Calculated properties

Sn<sub>3</sub>C<sub>2</sub>Ge (P3m1) / rVV10 / density of states within about 0.4 eV of the Fermi level: 0.210 states/eV per atom
Hf<sub>4</sub>Zr<sub>2</sub>NbN<sub>7</sub> (C2/m) / PBE / density of states within about 0.4 eV of the Fermi level: 0.330 states/eV per atom
WMo2ReSe8 (No. 25), +2% biaxial strain in the (010) plane, other dimensions held / optB86b-vdW / density of states within about 0.4 eV of the Fermi level: 0.243 states/eV per atom
iodine, 2D form / MS2 / density of states within about 0.4 eV of the Fermi level: 0.439 states/eV per atom
orthorhombic WMo2ReS8 (Pmm2) / r2SCAN+D3(BJ) / density of states within about 0.4 eV of the Fermi level: 0.243 states/eV per atom
In2GaN2Sb (P3m1) / PBE+D4 / density of states within about 0.4 eV of the Fermi level: 0.223 states/eV per atom
WTi2NbS8 (P-6m2) / r2SCAN (remark: doubtful: the average over energy may be far from the value at the Fermi level itself, and can even change the other way) / density of states within about 0.4 eV of the Fermi level: 0.349 states/eV per atom
W3MoTe8 (Pm), +2.25% uniaxial strain along [001] / PBE+D3(BJ) / density of states within about 0.4 eV of the Fermi level: 0.302 states/eV per atom / energy relative to the unstrained cell: 1.241 meV/atom / uniaxial stress, positive in tension: 0.572 GPa
Pt<sub>3</sub>B (Pnma), on the lattice of Ni3B / SCAN / density of states within about 0.4 eV of the Fermi level: 0.380 states/eV per atom
Ta6NbC7 (Immm), -1% biaxial strain in the (010) plane / r2SCAN / density of states within about 0.4 eV of the Fermi level: 0.301 states/eV per atom / energy relative to the unstrained cell: 6.161 meV/atom / mean in-plane stress, positive in tension: -9.148 GPa
Mo<sub>6</sub>PtAl (P-4m2), +1.5% uniaxial strain along [100] / PBEsol / density of states within about 0.4 eV of the Fermi level: 0.748 states/eV per atom / energy relative to the unstrained cell: 4.166 meV/atom / uniaxial stress, positive in tension: 6.004 GPa
RhPtO<sub>4</sub> (Pmmm), +2.4% biaxial strain in the (001) plane, other dimensions held / PBEsol / density of states within about 0.4 eV of the Fermi level: 0.652 states/eV per atom
Hf<sub>4</sub>Pb<sub>4</sub>C<sub>5</sub>Ge<sub>3</sub> (P3m1) / LDA / density of states within about 0.4 eV of the Fermi level: 0.442 states/eV per atom
Co<sub>3</sub>Ni<sub>2</sub>Si<sub>10</sub> (C2/m), +1% uniaxial strain along [001] / r2SCAN / density of states within about 0.4 eV of the Fermi level: 0.198 states/eV per atom / energy relative to the unstrained cell: 1.163 meV/atom / uniaxial stress, positive in tension: 2.995 GPa
Ta3WC4 (C2/m), C2/m order with 46% unlike pairs / LDA / density of states within about 0.4 eV of the Fermi level: 0.296 states/eV per atom / energy relative to the C2/c order: -0.233 meV/atom
FeGeSi (Cmmm) / r2SCAN / density of states within about 0.4 eV of the Fermi level: 0.335 states/eV per atom / spin polarisation near the Fermi level: -13.86 % / largest spin moment on one atom: 1.484 μB
IrCo<sub>6</sub> (Cmcm) / PBEsol (remark: doubtful) / density of states within about 0.4 eV of the Fermi level: 1.324 states/eV per atom
Mn<sub>2</sub>AuIn (P4/mmm), +1% biaxial strain in the (110) plane / PBE / density of states within about 0.4 eV of the Fermi level: 0.591 states/eV per atom / largest spin moment on one atom: 3.695 μB / energy relative to the unstrained cell: 1.781 meV/atom / mean in-plane stress, positive in tension: 1.693 GPa
CdMnTe<sub>2</sub> (Pmmm), +3.6% shear strain between [010] and [100] / PBEsol (remark: doubtful) / density of states within about 0.4 eV of the Fermi level: 0.235 states/eV per atom
MnFe2 (C2/m), +2.4% uniaxial strain along [001] / PBE / density of states within about 0.4 eV of the Fermi level: 1.110 states/eV per atom / largest spin moment on one atom: 1.666 μB
TaNb6P7 (R-3m) / vdW-DF-C09 / density of states within about 0.4 eV of the Fermi level: 0.707 states/eV per atom
Ti<sub>4</sub>CN<sub>3</sub> (Pmmm), at 3 GPa / PBE / density of states within about 0.4 eV of the Fermi level: 0.354 states/eV per atom
Si<sub>5</sub>GeP<sub>8</sub> (Pm), -3% biaxial strain in the (010) plane / PBE+D3 / density of states within about 0.4 eV of the Fermi level: 0.110 states/eV per atom
WTa<sub>3</sub>Se<sub>5</sub>Te<sub>3</sub> (P3m1) / PBE / density of states within about 0.4 eV of the Fermi level: 0.579 states/eV per atom